{"compound": "Lu₂CrO₆", "space_group": "Ccce", "method": "DFT-r2SCAN", "crystallographic density Dx [g/cm³]": 7.71, "decomposition energy (negative if stable) [meV per atom]": 17, "cohesive energy of the solid [eV atom⁻¹]": 6.19}
{"compound": "Rb₄ScCr₂F₁₂", "space_group": "I4₁md", "method": "r2SCAN+U", "calculated bandgap energy [eV]": 1.79}
{"compound": "RbFe2Cl2F5", "space_group": "Cmcm", "method": "r2SCAN+rVV10", "V/N [Å^3/atom]": 17.8}
{"compound": "NiB", "space_group": "I4₁/amd", "method": "DFT-PBE", "calculated bandgap energy [eV]": 0.00, "measured": "NiB (Cmcm): band gap = 0 eV (metallic, no gap)"}
{"compound": "KOH·4H₂O", "space_group": "Cm", "method": "r2SCAN+rVV10", "crystallographic density Dx [g/cm³]": 1.82, "decomposition energy (negative if stable) [meV per atom]": 26, "cohesive energy of the solid [eV atom⁻¹]": 3.57}
{"compound": "Mg₅Ni₃Mn₂O₉", "space_group": "P4/mmm", "method": "DFT-r2SCAN", "ΔHf [eV atom⁻¹]": -2.15}
{"compound": "Ba₃SrTa₂O₉", "space_group": "P-3m1", "method": "DFT-HSE06", "calculated bandgap energy [eV]": 5.05}
{"compound": "NbMo₂O₈", "space_group": "Cm", "method": "r2SCAN+U", "crystallographic density Dx [g/cm³]": 4.48, "decomposition energy (negative if stable) [meV per atom]": 27}